α-quartz SiO2, Ga atom occupying a Si lattice site complexed with a K interstitial defect, in its lowest form at each charge
functional: r²SCAN
remark: the supercell may bias an open shell's anisotropy; depends on the cell's size; not checked against measurements
lowest eigenvalue of the elastic dipole tensor in charge state +1, with the Fermi level at the VBM (positive for lattice expansion): 1.3 eV
elastic dipole P_mid (intermediate eigenvalue, positive for outward expansion of the crystal), charge +1, EF = VBM: 10.1 eV
largest eigenvalue of the defect force-dipole tensor at charge +1, with the Fermi level at the valence band edge (positive when the defect expands the lattice): 17.5 eV

non-crystalline In–Ga–Zn oxide with [In]:[Ga]:[Zn] = 1:1:2, Ga atom (bonded to 4 O; 3.72 Å from the defect) at interstitial H (charge -1; as H on metal; nearest metals Zn at 1.6 Å, Ga at 1.7 Å, Ga at 3.5 Å, In at 3.5 Å and In at 3.6 Å)
functional: r²SCAN
remark: not checked against measurements; a learned potential made the glass; usually not the lowest form at this charge; without the cell's charged background, about 0.2 eV higher per unit of positive charge; with the core hole its sign may differ
initial-state Ga 1s binding energy relative to the average for gallium in the defect-free film: -0.20 eV
initial-state gallium 1s core-electron binding energy minus that of the same atom without the defect: -0.20 eV

InP, Si atom occupying an In lattice site complexed with a vacant P site, charge 0, Cs symmetry, local vibrational mode: the 5th highest of 6, in a phonon gap
functional: r²SCAN
fraction of the mode's kinetic energy on a P atom 2.36 Å from the defect's Si atom (smaller fraction of 2 such atoms): 0.03
angular deviation from ⟨111⟩ of the motion of the silicon atom in the defect: 8 °

1H-WS2 monolayer, free-standing, with two side-by-side S vacancies in the upper S plane and one Zr atom, where it lands from above
functional: r2SCAN+rVV10
remark: this method missed its lab check
height relative to the layer mid-plane (negative below): 2.05 Å

non-crystalline In–Ga–Zn oxide with [In]:[Ga]:[Zn] = 3:2:1, O atom (bonded to 1 In, 1 Ga and 1 Zn; 2.59 Å from the defect) at interstitial H (charge -1; as a hydroxyl; nearest metals Ga at 2.4 Å, In at 2.8 Å, Zn at 2.9 Å, Zn at 3.0 Å and Ga at 3.6 Å)
functional: r²SCAN
remark: not checked against measurements; a learned potential made the glass; it may ionize in a larger cell; metals trap two of the electrons, and in HSE06 such forms are almost never as stable as charge +1; includes a lasting rearrangement of the glass; without the cell's charged background, about 0.2 eV higher per unit of positive charge; with the core hole its sign may differ
initial-state O 1s binding energy relative to the average for oxygen in the defect-free film: -0.20 eV
initial-state oxygen 1s core-electron binding energy minus that of the same atom without the defect: -0.03 eV

Ti(N(CH3)2)Cl adsorbed on Si/Ti-terminated Ti5Si3(0001)
functional: RPBE//rev-vdW-DF2
remark: the same calculation in rev-vdW-DF2 missed its lab check; the program warned about an electronic state
formation energy E_f with respect to solid titanium and gaseous CH4, NH3, HCl and H2: -0.64 eV

cubic BAs in F-43m, No. 216, migration of the Ta interstitial, path: the lowest for long-range travel, charge +1
functional: r²SCAN
remark: a rival form or path lies close; not checked against measurements
activation energy for migration under hydrostatic strain, volume change -1.5%: 3.113 eV
activation energy for migration under hydrostatic strain, volume change +1.5%: 3.002 eV
migration energy at -2% biaxial strain in the (001) plane for the most favorable orientation: 2.757 eV
migration energy at +2% biaxial strain in the (001) plane for the most favorable orientation: 2.634 eV
lowest migration barrier over all orientations with uniaxial stress along [110] giving -1% strain: 3.058 eV
lowest migration barrier over all orientations with uniaxial stress along [110] giving +1% strain: 3.014 eV

gas-phase dissociative ionization e⁻ + AsH(NMe2) → AsH + NMe2⁺ (rearranged) + 2 e⁻
functional: CCSD(T)//ωB97X-D3(BJ)
remark: not checked against measurements
0 K thermochemical threshold energy: 8.06 eV

acid-hydrolytic rupture of the Si–N linkage of Si(OH)3-NHSiH3 (a molecular model of silicon nitride) by H3O⁺ in aqueous media, 2 further explicit waters, etchant at 1 mol/L, associative path
functional: DLPNO-CCSD(T)/CBS//B3LYP-D4 plus ωB97M-V/SMD solvation
remark: this method missed its lab check; ωB97M-V's Si-N barriers are far below those from measured etch rates
free energy of activation ΔG_act (25 °C, max. rise from reactants or any prior minimum): 38.3 kJ/mol
log₁₀(k_TST/s⁻¹) per bond (25 °C, [etchant] = 1 M): 6.1

CdTe, As atom occupying a Te lattice site complexed with a Cl atom occupying a Te lattice site, charge 0, Cs symmetry
functional: r²SCAN
remark: the structure may be metastable in r2SCAN
average distance between the defect Cl and its 3 neighbouring Cd atoms in a supercell of 64 lattice sites sampled at a single k-point: 2.787 Å
total spin moment m_spin: 0 μ_B

GaAs, Mg atom occupying a Ga lattice site complexed with a vacant As site, charge 0, atom: As with 3 Ga at 2.42 to 2.44 Å and 1 Mg at 2.60 Å, 2.6 Å from the defect
functional: PBEsol ΔSCF on r2SCAN geometries
remark: such values missed their lab check; one k-point can split like atoms by about 0.3 eV
As 3d BE shift vs. pristine crystal: -0.40 eV

SiO2/strained-Si0.5Ge0.5(001) (in-plane lattice constant of Si), O atom (bonded to 2 Si at 1.60 to 1.64 Å with an angle of 145°; 3.2 Å from the defect's centre; 0.8 Å into the amorphous SiO2 from the interface) at a Si dangling bond (backed by two Si and one Ge, a model of the Pb1 centre) (charge -1; 0.7 Å into the Si0.5Ge0.5 from the interface) in a stack
functional: HSE06
remark: one small model of the interface; the alloy is an ordered stand-in
IAO partial charge on O in the ground state: -0.92 e